V5Ga3 (I4/mcm) by r2SCAN => ⟨q<sub>Bader</sub>⟩(V) 0.65 e, ⟨q<sub>Bader</sub>⟩(Ga) -1.08 e
AgMg<sub>4</sub>Sc (P4/mmm) by r2SCAN => ⟨q<sub>Bader</sub>⟩(Sc) 0.77 e, ⟨q<sub>Bader</sub>⟩(Mg) 0.38 e, ⟨q<sub>Bader</sub>⟩(Ag) -2.29 e